{"compound": "InAlTe2I2", "space_group": "Pc", "method": "HSE06", "theoretical least direct gap [eV]": 2.11, "theoretical band gap with spin-orbit coupling [eV]": 1.76}
{"compound": "α-AgGaO2", "space_group": "R-3m", "system": "carriers: electrons", "method": "full matrix elements in PBEsol, on HSE06's bands", "electron mobility from full matrix elements [cm²/(V s)]": 310}
{"compound": "rhombohedral lanthanum aluminate", "method": "r2SCANh", "remark": "without LO-TO splitting", "top optical phonon [cm⁻¹]": 778}
{"compound": "monoclinic P4O6Se", "space_group": "P21/c, no. 14", "system": "(001) slab", "method": "r2SCAN+rVV10", "surface energy [J/m²]": 0.14}
{"compound": "orthorhombic WBi4O8Te", "space_group": "Ima2, no. 46", "method": "r2SCAN", "net moment [μB per atom]": 0.00}
{"compound": "Rb20Ge5O4", "space_group": "I222", "system": "wavelength: 633, thickness: 10", "method": "PBEsol, from the optical spectrum", "plasma energy of the free electrons [eV]": 1.44}
{"compound": "cubic magnesium chloride", "space_group": "Fd-3m, no. 227", "system": "(100) slab", "method": "r2SCAN", "surface energy [J/m²]": 0.27}
{"compound": "CaThV2O8", "space_group": "I-4m2", "method": "r2SCAN+U", "density [g/cm³]": 4.89, "energy above competing phases [meV/atom]": -63}
{"compound": "1T-hafnium disulfide", "method": "vdW-DF-cx", "energy of formation [eV per atom]": -1.63}
{"compound": "rhombohedral MoTeO6", "space_group": "R-3, no. 148", "method": "r2SCAN", "electronic permittivity": 6.31, "lowest optical vibration at Γ [cm⁻¹]": 168, "highest vibration at Γ, with the longitudinal shift [cm⁻¹]": 935, "mean frequency of the polar vibrations [cm⁻¹]": 180}
{"compound": "tetragonal Cu4SiAsSe4", "space_group": "I-4, no. 82", "method": "PBEsol", "density [g/cm³]": 5.62, "energy above competing phases [meV/atom]": 97, "states at Fermi level [per eV per atom]": 0.55}
{"compound": "rhombohedral LaNa6Sb3", "space_group": "R-3m, no. 166", "system": "temperature: 300, mass of: Na, mass: 6.9", "method": "Boltzmann equation in r2SCAN, with Na's mass set to 6.9", "mean lattice thermal conductivity at 300 K by the Boltzmann equation in r2SCAN, with one element's mass changed [W/(m K)]": 0.97, "lattice thermal conductivity in its best direction at 300 K by the Boltzmann equation in r2SCAN, with one element's mass changed [W/(m K)]": 1.06, "lattice thermal conductivity in its worst direction at 300 K by the Boltzmann equation in r2SCAN, with one element's mass changed [W/(m K)]": 0.79, "ratio of the best direction's lattice thermal conductivity to the worst's at 300 K by the Boltzmann equation in r2SCAN, with one element's mass changed": 1.33, "mean lattice thermal conductivity with one isotope of each element at 300 K by the Boltzmann equation in r2SCAN, with one element's mass changed [W/(m K)]": 0.97, "mean width of the phonons, as a share of their frequency, at 300 K by the Boltzmann equation in r2SCAN, with one element's mass changed [%]": 6.50}